Calculated properties

Crystal; Case; Method; Remark; Result
RuO4 adsorbed on Ru(0001) precovered with 11.8 Si per nm²; 1.02 nm² cell; r2SCAN+rVV10//rev-vdW-DF2; "the same calculation in rev-vdW-DF2 missed its lab check on clean surfaces; it may split as it lands; the layer has a lower arrangement that the search missed"; Ead (negative = bound) -10.04 eV
CH3CH(CH3)NH2 adsorbate on Rh(111); -; optB88-vdW//rev-vdW-DF2; the same calculation in rev-vdW-DF2 missed its lab check; "Ead (negative = bound) -1.49 eV; formation energy referenced to gas-phase CH4, NH3 and H2 0.59 eV"
N2H4 on Si(100)(2×1) with a single OH and a single H on each dimer, the OH groups aligned on one side of the row; coverage 0.85 × 10¹⁴ cm⁻², molecular state; RPBE-D3//r2SCAN+rVV10; not checked against measurements; energy of adsorption, negative when adsorption is favorable -0.76 eV
NH3 adsorbed on hydroxylated anatase TiO2(001), with 4.7 terminal OH per nm²; coverage 0.78 per nm², intact; ωB97M-V//r2SCAN+rVV10; "not checked against measurements; the real surface's reconstruction is left out; at best metastable, as a reacted form is lower in r2SCAN+rVV10"; energy of adsorption, negative when adsorption is favorable -0.84 eV
AlCl adsorbed on Al-terminated Al3Ta(110); -; rev-vdW-DF2; "this method missed its lab check; some starts fell apart, so it may be short-lived"; "Ead (negative = bound) -1.48 eV; formation energy with Al(s), HCl(g) and H2(g) as reference states -1.09 eV"
SiI3N(C(CH3)(NCH3))(CH3) adsorbed on Ni/Si-terminated NiSi(111); -; r2SCAN+rVV10//rev-vdW-DF2; "the same calculation in rev-vdW-DF2 missed its lab check; a lower, chelated state may have been missed; some starts fell apart, so it may be short-lived"; "Ead (negative = bound) -1.41 eV; formation energy w.r.t. CH4(g), NH3(g), SiH4(g), HI(g) and H2(g) 0.92 eV"
MoOBr4 adsorbed on the Si-terminated Mo3Si(110) surface; -; r2SCAN+rVV10//rev-vdW-DF2; the same calculation in rev-vdW-DF2 missed its lab check; "Ead (negative = bound) -4.00 eV; formation energy taking Mo(s), HBr(g), H2O(g) and H2(g) as the reference states -4.96 eV"
SiCl(CH3)3 adsorbate on Ir(111); -; RPBE//rev-vdW-DF2; the same calculation in rev-vdW-DF2 missed its lab check; "Ead (negative = bound) 0.38 eV; E_f (vs. CH4(g), SiH4(g), HCl(g), H2(g)) 0.47 eV"
EtCpH adsorbed on Ru/Si-terminated CsCl-type RuSi(110); EtCpH: 1-ethylcyclopentadiene; optB88-vdW//rev-vdW-DF2; the same calculation in rev-vdW-DF2 missed its lab check; "Ead (negative = bound) -1.34 eV; reaction energy of formation from gaseous CH4 and gaseous H2 5.74 eV"
aniline adsorbed on bare MgO(100); coverage 0.71 per nm², intact; rev-vdW-DF2//r2SCAN+rVV10; -; energy of adsorption, negative when adsorption is favorable -0.76 eV
ZrCp(NMe2)3 adsorbed on hydroxylated monoclinic HfO2(-111), with 2.3 terminal OH, 2.3 bridging OH and 2.3 H2O per nm²; coverage 0.76 per nm², intact; ωB97M-V//r2SCAN+rVV10; not checked against measurements; energy of adsorption, negative when adsorption is favorable -1.06 eV
SiMe2(NMe2)2 adsorbed on hydroxylated monoclinic ZrO2(-111), with 4.5 bridging OH per nm²; coverage 0.75 × 10¹⁴ cm⁻², molecular state; r2SCAN+rVV10; "not checked against measurements; a bond of the surface opens"; energy of adsorption, negative when adsorption is favorable -1.37 eV